Within r²SCAN+D3(BJ), an atomically thin sheet of GeSeTe in P3m1 (thickness of 4 layers) (remark: doubtful) is found to have a work function of 5.3 eV.

Within rev-vdW-DF2, the Pd5Sc4Zr(101) surface in P4/mmm (9.5 Å slab) is found to have a work function of 3.7 eV.

Within r²SCAN-L, the AlIn2Ir2NiTi3(010) surface in Amm2 (6.3 Å slab) is found to have a work function of 4.4 eV.

Within HSE06, the AgBa4Mg3(110) surface in P4/mmm (5.9 Å slab) is found to have a work function of 2.3 eV.

Within PBEsol, a (10-10) slab of fully lithiated graphite (C6Li) (3.7 Å slab) is found to have a work function of 6.2 eV.

Within r2SCAN, a thin film exposing the (110) face of MgScZr2 (thickness of about 9 Å, with substitution of the outermost Mg by Li) is found to have a work function of 3.5 eV.

the Au5In2Sb2(11-20) surface in P-3m1 (4.1 Å slab) was studied in PBEsol (remark: doubtful), where its work function equals 4.7 eV.

the IrPZr(10-10) surface in P-62m (22.1 Å slab) was studied in MVS, where its work function equals 3.3 eV.

the MgRh4Se8(001) surface in F-43m (10.4 Å slab) was studied in LDA, where its work function equals 5.6 eV.

The (10-10) surface of TiNbMo4Ru2 in R-3m (6.4 Å film) was studied in PBEsol, where its work function equals 4.1 eV.

A (101) film of Mg3Zr4 (about 9 Å thick ({771} on the underlying cubic axes)) was studied in vdW-DF3-opt2, where its work function equals 3.6 eV.

An atomically thin sheet of HfSTe in P3m1 (thickness of 2 layers) was studied in LDA (remark: doubtful), where its work function equals 4.9 eV.